Computed values

formula, symmetry, method, result, expt.
BiSbS3, Pnma, r2SCAN+D4, crystal density 5.68 g/cc; E_hull (compound itself excluded from the hull) 2 meV atom⁻¹, -
CaO₄Y₂, Fd3̄m, DFT-r2SCAN, crystal density 4.23 g/cc; E_hull (compound itself excluded from the hull) 57 meV atom⁻¹; cohesive energy E_c 6.73 eV/atom, -
FeNbO4, Pbcn, r2SCAN+U, crystal density 5.32 g/cc, -
CNTa₂, R3m, DFT-r2SCAN, crystal density 14.63 g/cc; E_hull (compound itself excluded from the hull) 128 meV atom⁻¹; cohesive energy E_c 7.94 eV/atom; total density of states (TDOS) at E_F 0.40 per eV per atom, -
InNa₂Pt, F4̄3m, DFT-r2SCAN, crystal density 7.55 g/cc; E_hull (compound itself excluded from the hull) 78 meV atom⁻¹; cohesive energy E_c 2.86 eV/atom; total density of states (TDOS) at E_F 0.41 per eV per atom, -
C₄Ta₄W, I4/m, DFT-r2SCAN, crystal density 14.88 g/cc; cohesive energy E_c 8.39 eV/atom; total density of states (TDOS) at E_F 0.231 per eV per atom, -
BaCaSi₄, I4̄m2, DFT-r2SCAN, crystal density 3.47 g/cc; E_hull (compound itself excluded from the hull) 77 meV atom⁻¹; cohesive energy E_c 4.17 eV/atom; total density of states (TDOS) at E_F 0.29 per eV per atom, -
N₄W₂Zr, P3̄m1, DFT-r2SCAN, crystal density 10.52 g/cc; cohesive energy E_c 6.36 eV/atom; total density of states (TDOS) at E_F 0.44 per eV per atom, -
GaAlBi2, I-42d, DFT (LDA), crystal density 6.90 g/cc; E_hull (compound itself excluded from the hull) 67 meV atom⁻¹; total density of states (TDOS) at E_F 0.02 per eV per atom, -
CdZrSnS4, Imma, r2SCAN+rVV10, crystal density 4.47 g/cc; E_hull (compound itself excluded from the hull) 83 meV atom⁻¹; cohesive energy E_c 4.37 eV/atom; total density of states (TDOS) at E_F 0.16 per eV per atom, -
GaKTe₂, Cc, r2SCAN+rVV10, crystal density 4.32 g/cc; E_hull (compound itself excluded from the hull) 13 meV atom⁻¹; cohesive energy E_c 3.07 eV/atom, -
NaCl-type lanthanum nitride, -, DFT-r2SCAN, crystal density 6.80 g/cc; E_hull (compound itself excluded from the hull) 12 meV atom⁻¹; cohesive energy E_c 5.88 eV/atom, "density 6.9 g/cm³ (X-ray density), cohesive energy 1205 kJ/mol (heats of formation)"
A15 AuNb₃, -, DFT-r2SCAN, crystal density 11.12 g/cc; E_hull (compound itself excluded from the hull) 5 meV atom⁻¹; cohesive energy E_c 5.81 eV/atom; total density of states (TDOS) at E_F 1.39 per eV per atom, -
TlLaTeSe, F-43m, DFT-r2SCAN, crystal density 6.50 g/cc; E_hull (compound itself excluded from the hull) 18 meV atom⁻¹; cohesive energy E_c 4.21 eV/atom, -
N₂SnSr, R3̄m, r2SCAN+rVV10, crystal density 6.80 g/cc; E_hull (compound itself excluded from the hull) 61 meV atom⁻¹; cohesive energy E_c 4.26 eV/atom, -
Au₂RaS₄Sn, I222, DFT-r2SCAN, crystal density 6.51 g/cc; E_hull (compound itself excluded from the hull) 14 meV atom⁻¹; cohesive energy E_c 3.80 eV/atom, -
Bi₂CS₂Ta₂, R3̄m, vdW-DF3-opt2, crystal density 10.06 g/cc; total density of states (TDOS) at E_F 0.41 per eV per atom, -
O₇Rh₂Y₂, Fd3̄m, revTPSS, crystal density 6.32 g/cc; total density of states (TDOS) at E_F 0.31 per eV per atom, -
O₈WZnZr₂, I4̄2m, DFT-PBEsol, crystal density 7.22 g/cc; E_hull (compound itself excluded from the hull) 140 meV atom⁻¹, -
BaMgSi, P4/nmm, DFT-r2SCAN, crystal density 3.71 g/cc; E_hull (compound itself excluded from the hull) -98 meV atom⁻¹; cohesive energy E_c 3.28 eV/atom; total density of states (TDOS) at E_F 0.08 per eV per atom, "density 3.81 g/cm³ (anti-PbFCl type, directly measured density)"
Li₂O (lithium oxide), Fm3̄m, DFT-r2SCAN, crystal density 2.06 g/cc; E_hull (compound itself excluded from the hull) -734 meV atom⁻¹; cohesive energy E_c 3.97 eV/atom, "density 2.01 g/cm³ (288 to 293 K), cohesive energy 279 kcal/mol (298 K)"
O₄SnZr, Cmmm, DFT-r2SCAN, crystal density 6.06 g/cc; cohesive energy E_c 6.15 eV/atom, -
Al₅Pt₃Y₂, Cmc2₁, DFT-r2SCAN, crystal density 8.27 g/cc; E_hull (compound itself excluded from the hull) 30 meV atom⁻¹; cohesive energy E_c 5.41 eV/atom; total density of states (TDOS) at E_F 0.42 per eV per atom, -
In₃Se₄, R3̄m, DFT-r2SCAN, crystal density 6.00 g/cc; E_hull (compound itself excluded from the hull) 37 meV atom⁻¹; cohesive energy E_c 3.12 eV/atom; total density of states (TDOS) at E_F 0.14 per eV per atom, -